We ran r2SCAN on HSE06 geometries on a native nitrogen interstitial in beta-Si3N4 (P6_3/m) (charge 0, spin 1/2, about Cs symmetry, nucleus: N with 3 Si at 1.71 to 1.74 Å, 2.73 Å from the atom with the most spin, mean of 2 alike) and found that its ¹⁴N quadrupole coupling constant e²qQ/h is -2.08 MHz and its spin density integrated over the atom's Voronoi cell is 0.014 electrons.